First-principles data

When MnCu3Al6 [P3m1, trigonal] is calculated with HSE06 hybrid DFT, the net moment is 0.24 μB per atom.